First-principles data

According to LAK on r²SCAN geometries, an O atom (bonded to 2 In and 1 Ga at 1.89 to 2.04 Å) in a-InGaZnO$_{4}$ at a low density of 4.75 g/cm³ (no defects, quench #8) (remark: such values missed their lab check; a learned potential made the glass) has a ¹⁷O C_Q of 4.25 MHz.

At the ωB97M-V/SMD//B3LYP-D4 level, the second intermediate in the aqueous cleavage of the Hf-N bond of Hf(NH2)3-NHHf(NH2)3 (a cluster model of a nitrogen-rich nitride of Hf) by H3PO4 (3 further explicit waters, etchant at 1 mol/L, a path on which the metal first binds the new group; at this point: with the bond whole and a new group other than water on the metal) shows a Wiberg bond index of the Hf–N bond to the leaving group of 0.49, a q$_{IAO}$(central Hf) of 1.54 e and an IAO charge on the leaving N of -0.94 e.

According to r²SCAN-D4//ωB97X-D3(BJ), the protonolysis reaction TaCl$_{5}$(g) + H$_{2}$O$_{2}$(g) → Ta(OOH)Cl$_{4}$(g) + HCl(g) (remark: the same calculation in ωB97M-V missed its lab check on transition metals' reaction enthalpies) has an enthalpy change of the reaction at 298 K of -25.6 kJ mol⁻¹.

At the ωB97M-V//r²SCAN+rVV10 level, the etch step *Al + *OH + HBr(g) → *Al-Br + H2O(g) (HBr turning OH into H2O) on hydroxylated α-Al2O3(1-102), with 4.1 terminal OH and 4.1 bridging OH per nm² (1.22 nm² cell) (remark: not checked against measurements; a better way to the gas may need less; no saddle was found) shows an overall barrier including desorption (largest rise from any state to a later one) of 1.52 eV.

At the a mean-field microkinetic model on optB88-vdW//rev-vdW-DF2 (worse than guessing on published processes) level, thermal ALD of PtSi on Si-terminated PtSi(011) (axes b < a < c) from Pt(acac)2, then Si2Cl6, then H2 (doses: 10 Pa for 2 s then 100 Pa for 10 s then 100 Pa for 10 s, with 5 s purges, acac: acetylacetonate) (remark: this model missed its lab check; the model has no sink for the precursor's carbon, so any that stays limits growth; saturation is unsure, as dense layers rebuild the surface; no growth of PtSi, with solid SiO2 favoured; that may be false, as this functional puts deposition too far uphill; not yet steady) shows a net growth per cycle (GPC) of Pt at 200 °C of 0.00 atoms/nm², a net growth per cycle (GPC) of Si at 200 °C of 0.00 atoms/nm², a net growth per cycle (GPC) of Pt at 400 °C of 0.068 atoms/nm² and a net growth per cycle (GPC) of Si at 400 °C of 0.056 atoms/nm².

According to PBEsol, cleavage through a sheet of S on Co sites in the (0001) plane of Co (P63/mmc) (4.78 S per nm² or 1 per 4 primitive cells of the plane, neutral cell, cut between atomic planes 1.98 Å apart) has a decohesion stress at 0.25 Å opening without atomic relaxation of 23.8 GPa, a decohesion stress at 0.45 Å opening without atomic relaxation of 28.5 GPa, a decohesion stress at 0.5 Å opening without atomic relaxation of 28.6 GPa, a decohesion stress at 0.65 Å opening without atomic relaxation of 27.6 GPa, a decohesion stress at 0.9 Å opening without atomic relaxation of 23.1 GPa and a decohesion stress at 1.4 Å opening without atomic relaxation of 13.4 GPa.

At the rev-vdW-DF2//r²SCAN+rVV10 level, the reaction O-H* + TiCl4 → O-TiCl3* + HCl at a full inhibitor layer of butanethiol (bound by BuSH + OH* → C4H9S* + H2O; 2.7 per nm²) on amorphous TiO$_{2}$ surface bearing 4.1 OH groups per nm² (surface cell area 1.46 nm²) (remark: not checked against measurements; an unconfirmed saddle; one patch of a glass that a learned potential made) shows a TS energy relative to separated reactants of -0.50 eV, a reaction barrier from the adsorbed state of 0.80 eV and a ΔE$_{TS}$ = E$_{TS}$(with inhibitor) − E$_{TS}$(without inhibitor), best site on each surface of 0.30 eV.

According to r²SCAN ΔSCF, the point defect $\mathrm{Cl_{P}}$ in zinc-blende indium phosphide (charge +2, atom: P with 4 In at 2.51 to 2.59 Å, 4.2 Å from the defect) (remark: such values missed their lab check, which had only other elements; one k-point can split like atoms by about 0.3 eV) has a P 2p core-level binding energy shift from the defect-free crystal of 0.57 eV, an initial-state component of the phosphorus 2p XPS chemical shift, referenced to the defect-free host of 0.57 eV and a final-state contribution to the P 2p core-level shift relative to the perfect crystal of 0.00 eV.

According to rev-vdW-DF2, the band of the antisymmetric Hf-O stretch of O bonded to three Hf (mixed with the Hf-F stretch of F bonded to Hf; skeletal bend at Hf bonded to F and five O; one mode per cell) on amorphous HfO$_{2}$ with 6.7 F atoms/nm² (1.2 nm² surface cell) (remark: not checked against measurements; one small patch, and a learned potential made the glass) has an absolute IR intensity A per cell (E-field perpendicular to the surface) of 7.2 km/mol.

According to HSE06, self-trapped holes (a peroxide at charge +2) in amorphous In-Ga-Zn oxide (In:Ga:Zn = 3:1:2) (on atoms within a few Å of an O site at the top of the valence band, originally bonded to Zn at 1.95 Å, Zn at 2.00 Å, In at 2.08 Å, Zn at 2.39 Å) (remark: a learned potential made the glass; not checked against measurements, and a related check on crystals missed; a single hole may be bound too weakly; one site in one model) has a (2+/+) defect level below the bottom of the conduction band of 0.20 eV, a (+/0) defect level below the bottom of the conduction band of 1.75 eV, a (2+/+) defect level above the top of the valence band of 1.87 eV and a (+/0) defect level above the top of the valence band of 0.33 eV.

According to RPBE//r²SCAN+rVV10, the etch step (*O)3SiH + HF(g) → (*O)2SiHF + *OH (HF breaking the Si-O back bond) on α-cristobalite SiO$_{2}$(101) surface with 4.9 single silanols/nm² (cell area 1.63 nm²) (remark: not checked against measurements) has an energy of adsorption before reaction (negative = favourable) of -0.39 eV, an energy of reaction (infinitely separated reactants to product) of 0.53 eV and a reaction energy E$_{rxn}$ of product formation at the best site located, referenced to infinitely separated reactants of -0.07 eV.

At the ωB97M-V without VV10//ωB97X-D3(BJ) level, gaseous Sn(allyl) (name: (allyl)tin) (remark: not checked against measurements) shows a mean static electronic polarizability ⟨α⟩ of 13.3 Å3.

According to harmonic transition-state theory on optB88-vdW//rev-vdW-DF2, Al–CH$_{3}$CH(CH$_{2}$)CH$_{3}$ bond cleavage in Al(CH$_{3}$CH(CH$_{2}$)CH$_{3}$)(Cp)* to give Al(Cp)* and CH$_{3}$CH(CH$_{2}$)CH$_{3}$* on the Al/Ir-terminated (110) surface of IrAl (remark: the same calculation in rev-vdW-DF2 missed its lab check on barriers; no saddle, as the path falls straight to the products) has a log10 of the forward rate constant in s⁻¹ at 200 °C of 2.0, a log10 of the forward rate constant in s⁻¹ at 300 °C of 4.1, a log10 of the forward rate constant in s⁻¹ at 400 °C of 5.5 and a log10 of the reverse rate constant in s⁻¹ at 300 °C, per site at unit coverages of 4.1.

According to r²SCAN, a Ga atom (bonded to 4 O; 3.67 Å from the defect) at an O vacancy (charge 0; the missing O was bonded to 2 In and 1 Ga; nearest metals Ga at 1.7 Å, In at 1.9 Å, In at 2.0 Å, Ga at 3.7 Å and In at 3.7 Å) in amorphous indium-gallium oxide (1:1 In:Ga) (remark: such values missed their lab check; a learned potential made the glass; the structure isn't a minimum in HSE06; the sign means little, as η is near 1) has a ⁷¹Ga C_Q of -4.8 MHz and an asymmetry η$_{Q}$ of the quadrupole coupling tensor of 0.98.

According to r²SCAN, polar orthorhombic (Pca21) HfO2 with Sc on 12.5% of the cation sites and compensating vacancies on 3.12% of the O sites ((111) film at 0% biaxial strain, one quasi-random Hf28Sc4O62 cell, single domain, axis 1 the long one and 3 along the polarization as counted from fluorite) (remark: not checked against measurements) has an elastic constant C$_{44}$ of 80 GPa, an elastic constant C$_{55}$ of 73 GPa and an elastic constant C$_{66}$ of 110 GPa.

According to transition-state theory on rev-vdW-DF2//r²SCAN+rVV10, the reaction N-H* + HfCpCl3 → N-HfCl3* + CpH (HfCpCl3 = trichloro(cyclopentadienyl)hafnium) on AlN(0001) with a mixed 3:1 NH$_{2}$:NH$_{3}$ termination, one group on every top Al atom (1.00 nm² slab cell, gas phase at 10 Pa) (remark: this method missed its lab check on sticking probabilities; the polar slab has an unscreened field; the saddle may be that of another motion; with estimated vibrations) has a log10 of the net rate per site in s⁻¹ at 150 °C, ignoring competing reactions of -16.1, a log10 of the net rate per site in s⁻¹ at 250 °C, ignoring competing reactions of -13.6, a log10 of the net rate per site in s⁻¹ at 350 °C, ignoring competing reactions of -11.9 and a log10 of the net rate per site in s⁻¹ at 450 °C, ignoring competing reactions of -10.7.

According to optB88-vdW//rev-vdW-DF2, the reaction W((CH3)3CN)* → W* + (CH3)3CN* on Si-terminated tetragonal WSi2(112) (remark: this method puts whole depositions too far uphill) has a reaction energy relative to isolated adsorbed species, without coadsorbate interactions of 0.88 eV.

According to PBEsol on r²SCAN+rVV10 geometries, perovskite-structured SrTiO$_{3}$ ((111) film clamped to the lattice of SrIrO3, space group Cc, pseudocubic axes a ≤ b ≤ c) (remark: not checked against measurements) has an average strontium Born charge along a of 2.54 e, a site-averaged b-axis Born effective charge of strontium of 2.55 e, a mean strontium Born dynamical charge along c of 2.55 e, an average titanium Born charge along a of 6.87 e, a site-averaged b-axis Born effective charge of titanium of 6.94 e and a mean titanium Born dynamical charge along c of 6.94 e.

At the transition-state theory on r²SCAN+rVV10 level, the reaction Si-N + H2S → Si-SH + H-N of one molecule with one Si-N bond in hydrogenated amorphous silicon carbonitride (a-SiCN:H, 39 at.% H, Si$_{36}$N$_{22}$C$_{28}$H$_{54}$ cell) (at a representative 1.81 Å Si–N bond, attacked Si coordinated by 1 H, 1 N and 2 C, leaving N by 3 Si at 109° and 123° to the bond) (remark: not checked against measurements; the glass is a bond-switching model; may be several orders of magnitude too high; includes a lasting rearrangement of the glass; no tunnelling or back reaction) shows a log10 of the number of reactions per bond per second at 25 °C when equilibrated with the gas at 1 bar of -15.5.

According to LDA on r²SCAN geometries, the twinned slab bounded by two (111) twin boundaries three interplanar spacings apart in cubic zinc selenide (ZnSe) (F$\bar{4}$3m) (for the two interfaces together) (remark: not checked against measurements) has a fault energy per unit area of 22.0 mJ/m².

According to harmonic transition-state theory on rev-vdW-DF2, the reaction Ti(N(CH3)2)3(Cp)* → Ti(N(CH3)2)2(Cp)* + N(CH3)2* on N/Ti-terminated TiN(100) (remark: this method missed its lab check on barriers) has a log10 of the forward rate constant in s⁻¹ at 200 °C of -0.7, a log10 of the forward rate constant in s⁻¹ at 300 °C of 1.1, a log10 of the forward rate constant in s⁻¹ at 400 °C of 2.4, a log10 of the reverse rate constant in s⁻¹ at 300 °C, per site at unit coverages of -11.1 and a log10 of the fraction of gas-phase collisions with the surface that lead to reaction at 300 °C of -10.9.

According to r²SCAN-D4/SMD//B3LYP-D4 with no outer waters, the aqueous conversion of [MoF(OH)4(H2O)]⁻ (distorted octahedral, triplet) to [MoOF(OH)2(H2O)]⁻ (trigonal bipyramidal, singlet) (water in the balanced reaction taken as liquid) (remark: not checked against measurements) has a ΔG° at 25 °C of 49.0 kJ mol⁻¹.

According to r²SCAN, an O atom (neighbours Ga at 1.83 Å (which has 4 O), Zn at 2.07 Å (4 O), Zn at 2.07 Å (4 O), Zn at 2.08 Å (3 O); 3.25 Å from the defect) at an O vacancy (charge +1; the missing O was bonded to 2 Ga and 1 Zn; nearest metals Ga at 1.5 Å, Ga at 2.0 Å, Zn at 2.1 Å, Ga at 3.3 Å and Ga at 3.4 Å) in amorphous Ga-Zn oxide (Ga:Zn = 1:1) (remark: a learned potential made the glass; this form is never the stable one in HSE06) has an integrated s spin density within the atom's PAW sphere of 0.004 electrons and an atomic p spin population (PAW sphere) of 0.052 electrons.

According to optB88-vdW//rev-vdW-DF2, SiIN(C(CH3)(NCH3))(CH3) adsorbed on Si-terminated MnP-type RhSi(011) (axes b < a < c) (remark: the same calculation in rev-vdW-DF2 missed its lab check) has an E$_{form}$ relative to CH$_{4}$, NH$_{3}$, SiH$_{4}$, HI and H$_{2}$ gases of 0.46 eV.